Co2Pd (space group I4/mmm) was studied in HSE06, where its calculated electronic band gap equals 0.00 eV.

Within r2SCAN, CoSc$_6$Se$_5$ (space group C2/m, #12) is found to have a closest Co–Sc contact distance of 2.43 angstrom and a closest Sc–Se contact distance of 2.75 angstrom.

Within r2SCAN, NbPdPt (space group Pmmm, #47) is found to have a mean Bader charge on niobium atoms of 1.35 e, a mean Bader charge on palladium atoms of -0.51 e and a mean Bader charge on platinum atoms of -0.84 e.

Within r2SCAN, K$_2$O$_4$Re (space group C2/m, #12) is found to have an electric field gradient (EFG) V$_{zz}$ at rhenium nuclei of 12.1 ×10²¹ V/m², an asymmetry parameter of the electric field gradient at Re of 0.82, a magnitude of the Re quadrupole coupling constant of 566 MHz and a frequency of the uppermost Re NQR line of 154 MHz.

VPdPt (space group Imm2) was studied in r2SCAN, where its ħω_p equals 3.68 eV, its square root of the mean-square Fermi velocity equals 3.60 ×10⁵ m/s, its interconnect figure of merit ρλ equals 14.9 ×10⁻¹⁶ Ω m², its minimum plasma frequency equals 2.82 eV, its largest principal value of ω$_p$ equals 4.41 eV and its ρλ along the most favorable axis equals 12.2 ×10⁻¹⁶ Ω m².

Ba$_2$NO$_3$P (space group Pnma, #62) was studied in r2SCAN+SOC, where its electronic band gap at the r2SCAN+SOC level equals 4.10 eV.

Within r2SCAN, NaPtS$_3$U (space group Cmcm, #63) is found to have an E$_{form}$ of -1.29 eV/atom.

Nb$_2$TaTi$_6$ (space group Ibam, #72) was studied in r2SCAN, where its 3d-projected local density of states at the Fermi level per eV per titanium atom equals 0.96, its 5d-projected local density of states at the Fermi level per eV per tantalum atom equals 0.50 and its 4d-projected local density of states at the Fermi level per eV per niobium atom equals 0.76.

Within r2SCAN+rVV10, BaS$_2$Te (space group Imm2, #44) is found to have an E$_{form}$ of -1.23 eV/atom.

Within r2SCAN+rVV10, As$_6$Sc$_2$Sr$_3$U (space group C2/m, #12) is found to have an occupation n_6d per U atom of 3.0, an occupation n_5f per U atom of 2.7, an occupied U 5f band center relative to the valence band maximum of -0.59 eV, an occupation n_3d per Sc atom of 1.6, an occupation n_4s per As atom of 1.6 and an occupied As 4s band center relative to the valence band maximum of -9.46 eV.

Cr$_3$MnRh$_4$ (space group I4/mmm, #139) was studied in r2SCAN, where its occupation n_3d per Cr atom equals 4.9, its centroid of the occupied Cr 3d PDOS (E$_F$ = 0) equals -2.01 eV, its occupation n_3d per Mn atom equals 5.5, its centroid of the occupied Mn 3d PDOS (E$_F$ = 0) equals -2.91 eV, its occupation n_4d per Rh atom equals 8.3 and its centroid of the occupied Rh 4d PDOS (E$_F$ = 0) equals -2.80 eV.

B$_2$NaO$_5$Sc (space group P2$_1$/c, #14) was studied in r2SCAN, where its electron mass 4° off the c-axis equals 7.9 m_0, its b-axis electron effective mass equals 10 m_0 and its m$_e$* at 4° from the (100) plane normal equals 13 m_0.

Within r2SCAN, Fe$_4$GeW (space group Imma, #74) is found to have a DOS at the Fermi level of 0.50 per eV per atom.

Ca$_4$Pd$_5$Y (space group P4/mmm, #123) was studied in r2SCAN, where its DOS at the Fermi level equals 0.35 per eV per atom.

Within r2SCAN, H$_9$Ir$_2$K$_3$ (space group P6$_3$/mmc, #194) is found to have an elastic stiffness C11 of 38.0 GPa, an elastic stiffness C12 of 14.8 GPa, an elastic stiffness C13 of 9.8 GPa, an elastic stiffness C33 of 47.7 GPa and an elastic stiffness C44 of 8.4 GPa.

Within r2SCAN, Ga$_6$HfSc$_5$ (space group Immm, #71) is found to have an occupation n_4p per Ga atom of 2.3 and a centroid of the occupied Ga 4p PDOS (E$_F$ = 0) of -2.98 eV.

Cs$_2$Po$_2$Pt (space group Immm, #71) was studied in r2SCAN+rVV10, where its density-of-states mass of conduction electrons equals 1.7 m_0, its electron effective density of states (Nc) at room temperature equals 5.5e+19 per cm³, its spacing of the two lowest CBs equals 1.75 eV, its effective mass (holes) equals 1.0 m_0, its effective hole mass for density of states calculations equals 1.2 m_0 and its valence band effective density of states N$_v$ at room temperature equals 3.2e+19 per cm³.

Within r2SCAN, BaFe8As4 (space group I4/m) is found to have a magnitude of the As quadrupole coupling constant of 36.5 MHz and a frequency of the uppermost As NQR line of 20.3 MHz.

Mg2Au3Ga (space group P-3m1) was studied in r2SCAN, where its closest Au–Ga contact distance equals 2.79 angstrom and its closest Mg–Au contact distance equals 2.79 angstrom.

Within r2SCAN, Ti3Ni2Pt (space group P2/m) is found to have a DOS at the Fermi level (SOC included) of 0.83 per eV per atom and a spin-orbit-corrected cohesive energy E$_{coh}$ of 5.27 eV/atom.

Within r2SCAN, GeSnTb (space group Cmcm, #63) is found to have an elastic stiffness C44 of 42.9 GPa, an elastic stiffness C55 of 75.7 GPa and an elastic stiffness C66 of 51.2 GPa.

Li$_2$Mg$_2$PdRhZn$_2$ (space group P$\bar{4}$m2, #115) was studied in r2SCAN, where its Im ε$_{inter}$ at ħω = 3 eV equals 6.7 and its Im ε$_{inter}$ at ħω = 5 eV equals 3.6.

IrLa$_5$S$_4$ (space group I4/m, #87) was studied in r2SCAN+rVV10, where its ħω_p equals 2.33 eV, its square root of the mean-square Fermi velocity equals 2.42 ×10⁵ m/s, its interconnect figure of merit ρλ equals 23.7 ×10⁻¹⁶ Ω m², its minimum plasma frequency equals 2.11 eV, its largest principal value of ω$_p$ equals 2.72 eV and its ρλ along the most favorable axis equals 17.4 ×10⁻¹⁶ Ω m².

Cl$_6$LiNpRb (space group P$\bar{3}$1c, #163) was studied in HSE06, where its calculated electronic band gap equals 3.73 eV.

Cu$_5$La$_2$Pt (space group Cmcm, #63) was studied in r2SCAN, where its L* equals 76, its CIELAB a* equals 6, its CIELAB b* (+ yellow, − blue) equals 2 and its C* (CIELAB color) equals 7.

Within r2SCAN, YZr5 (space group P-62m) is found to have an E$_{form}$ of 0.05 eV/atom.

Within r2SCAN, HfPdPtSc (space group F$\bar{4}$3m, #216) is found to have an Im ε$_{inter}$ at ħω = 3 eV of 3.2 and an Im ε$_{inter}$ at ħω = 5 eV of 16.

Cu$_3$GaNi (space group Cmcm, #63) was studied in r2SCAN, where its Im ε$_{inter}$ at ħω = 0.5 eV equals 54, its Im ε$_{inter}$ at ħω = 0.75 eV equals 35, its Im ε$_{inter}$ at ħω = 1 eV equals 34, its Im ε$_{inter}$ at ħω = 1.25 eV equals 31, its Im ε$_{inter}$ at ħω = 1.5 eV equals 23 and its Im ε$_{inter}$ at ħω = 2 eV equals 17.

raspite (lead(II) tungstate) (space group P2$_1$/c, #14) was studied in r2SCAN, where its density-of-states mass of conduction electrons equals 6.0 m_0, its electron effective density of states (Nc) at room temperature equals 3.7e+20 per cm³, its spacing of the two lowest CBs equals 0.00 eV, its effective mass (holes) equals 0.91 m_0, its effective hole mass for density of states calculations equals 1.1 m_0 and its valence band effective density of states N$_v$ at room temperature equals 3e+19 per cm³.

Within r2SCAN, Ir$_2$RhZn$_3$Zr$_3$ (space group P$\bar{6}$2m, #189) is found to have a reflection dip wavelength λ$_{dip}$ of 630 nm and a reflectance at the local minimum of the reflection spectrum of 46 %.

Within r2SCAN, O$_{11}$Pb$_2$Te$_3$U (space group P2$_1$/c, #14) is found to have a r²SCAN energy gap without spin-orbit interaction of 2.03 eV.

bradaczekite (As$_3$Cu$_4$NaO$_{12}$) was studied in r2SCAN, where its density-of-states mass of conduction electrons equals 10 m_0, its electron effective density of states (Nc) at room temperature equals 8.1e+20 per cm³, its gap to the next-higher conduction band in the same spin channel equals 0.00 eV, its effective mass (holes) equals 5.2 m_0, its effective hole mass for density of states calculations equals 4.9 m_0 and its valence band effective density of states N$_v$ at room temperature equals 2.7e+20 per cm³.